First-principles data

1. BN [#216], Si–vacancy defect pair ($\mathrm{Si_{B}}$–$\mathrm{V_{N}}$), charge -1, spin 1/2, about C1 symmetry, nucleus: B with 4 N at 1.55 to 1.57 Å, 2.48 Å from the atom with the most spin: PBEsol on HSE06 geometries ¹¹B isotropic HFCC 12.6 MHz, dipolar hyperfine coupling T of ¹¹B (A∥ = a$_{iso}$ + 2T) 1.90 MHz, boron-11 quadrupole coupling constant (QCC) -0.13 MHz, net unpaired spin inside the atomic Voronoi polyhedron 0.016 electrons